According to r2SCAN, NaLi2Cl3 [Cmc21] (remark: without LO-TO splitting) has a highest Γ-point phonon frequency of 371 cm⁻¹. At the r2SCAN level, tetragonal Na5CuOTe2 [P4mm] (remark: without LO-TO splitting) shows a highest Γ-point phonon frequency of 688 cm⁻¹. At the r2SCAN level, Cs$_2$TlAlF$_6$ [Fm$\bar{3}$m] (remark: without LO-TO splitting) shows a highest Γ-point phonon frequency of 537 cm⁻¹. According to r2SCAN+rVV10, Tl$_2$CdSe$_2$ [Ibam] (remark: without LO-TO splitting) has a highest Γ-point phonon frequency of 189 cm⁻¹. According to r2SCAN, Na3CoH6 [R-3] (remark: without LO-TO splitting) has a highest Γ-point phonon frequency of 1971 cm⁻¹. At the HSE06 level, Li2GaAlSi2 [P-4m2] (remark: without LO-TO splitting) shows a highest Γ-point phonon frequency of 411 cm⁻¹. At the r2SCAN level, osarsite (OsAsS) [P21/c] (remark: without LO-TO splitting) shows a highest Γ-point phonon frequency of 472 cm⁻¹. At the r2SCAN+rVV10 level, Cs$_2$TeS$_2$ [Cmc2$_1$] (remark: without LO-TO splitting) shows a highest Γ-point phonon frequency of 344 cm⁻¹.